DFT results

| Formula | Symmetry | Case | Method | Remark | Isotropic part of the ⁸⁹Y hyperfine tensor [MHz] | Y-89 axial HFCC b (A∥ = a$_{iso}$ + 2b) [MHz] |
|---|---|---|---|---|---|---|
| polar orthorhombic HfO$_2$ | Pca2$_1$ | complex formed by an yttrium substitutional on hafnium and a carbon substitutional on oxygen, charge 0, spin 1/2, on the O site with 4 Hf at a mean 2.18 Å, about C1 symmetry, nucleus: Y with 7 O at 2.16 to 3.00 Å and 1 C at 2.59 Å, part of the defect, 2.59 Å from the atom with the most spin | r2SCAN on HSE06 geometries | the electron may be partly the host's own; the isotropic part lacks core polarization | -9.99 | -2.95 |
| cubic O$_3$Y$_2$ | Ia$\bar{3}$ | complex formed by the oxygen vacancy and a nitrogen substitutional on oxygen, charge 0, spin 1/2, about C1 symmetry, nucleus: Y with 5 O at 2.18 to 2.27 Å, 4.21 Å from the atom with the most spin | PBEsol on HSE06 geometries | hardly checked against measurements for such a metal; the orbital term is left out, and may be large; the isotropic part lacks core polarization | -57.7 | -5.54 |
| AlN | - | complex formed by the nitrogen vacancy and an yttrium substitutional on aluminum, charge -1, spin 1, about Cs symmetry, nucleus: Y with 4 N at 2.20 to 2.89 Å, part of the defect and with the most spin | HSE06 | hardly checked against measurements for such a metal; the ground state is unsure; the orbital term is left out, and may be large; the isotropic part lacks core polarization | -11.3 | -3.52 |